Simulation summary

r2SCAN+rVV10 gives In5AsP4 (space group I-4) an elastic shear modulus of 33 GPa and a Young's modulus E of 85 GPa. r2SCAN+rVV10 predicts that Mg2O(OH)2 (space group No. 164) has an elastic shear modulus of 45 GPa and a Young's modulus E of 112 GPa. r2SCAN+D4 predicts that LiH2SeI (space group No. 4) has an elastic shear modulus of 4 GPa and a Young's modulus E of 10 GPa. DFT (r2SCAN) gives hexagonal MnPtGa (space group P63/mmc) an elastic shear modulus of 49 GPa and a Young's modulus E of 132 GPa.